Calculated properties

| formula | space group | case | functional | remark | overall reaction energy per removed atom [eV] |
|---|---|---|---|---|---|
| β-ZrF₄(100) with one extra ZrF₄ unit | - | reaction Zr* + 4 F* + 3 HCl(g) → ZrFCl3(g) + 3 HF(g) at the added Zr atom (originally bonded to 6 F), 1.54 nm² surface cell | rev-vdW-DF2//r2SCAN+rVV10 | r2SCAN+rVV10 missed its lab check on which materials etch | 2.01 |
| surface-fluorinated α-Al₂O₃(0001), 15.3 F nm⁻² | - | reaction Al* + 3 F* + CO(g) → Al vacancy + AlF3(CO)(g) at a top Al atom (originally bonded to 3 O and 3 F), 1.37 nm² surface cell | r2SCAN+rVV10 | not checked against measurements | 4.11 |
| clean bixbyite In₂O₃(111) | - | reaction In* + 3 Hhfac(g) → In vacancy holding 3 H + In(hfac)3(g) at a top In atom (originally bonded to 5 O), 1.78 nm² surface cell | ωB97M-V//r2SCAN+rVV10 | r2SCAN+rVV10 missed its lab check on which materials etch | -1.45 |
| bulk AlF3 | R-3c | etch reaction AlF3(s) + 2 Hacac(g) → AlF(acac)2(g) + 2 HF(g) | ωB97M-V//r2SCAN+rVV10 | only r2SCAN+rVV10 has a lab check's verdict | 2.07 |